Computed values

compound & space group & case & functional & remark & result \\
\hline
monoclinic BaGeAs$_{2}$O$_{8}$ & C2/m, No. 12 & - & HSE06 & - & E$_{onset}$ (α = 10 μm⁻¹) 6.323 eV; 589 nm reflectivity 7.461 %; refractive index at 589 nm 1.752; extinction coefficient k at 589 nm 0.000; refractive index at 193 nm 2.109; extinction coefficient k at 193 nm 0.170 \\
rhombohedral Ag$_{3}$AsSe$_{3}$ & R3c, No. 161 & (0001) plane strained biaxially by +1.5% & r2SCAN & doubtful & CBM effective mass 0.41 mₑ \\
U2RuGa8 & P4/mmm & +1.6% uniaxial strain along [001] & PBEsol & not the ground state & density of states within about 0.4 eV of the Fermi energy 1.177 states/eV per atom; spin polarization near the Fermi level 35.87 %; E$_{strain}$ 1.691 meV per atom; σ$_{uniaxial}$ (tensile > 0) 1.998 GPa \\
HfZrC2 & P-6m2 & - & WC & doubtful: it includes the strain energy of another functional's geometry & heat of formation -0.94 eV/atom \\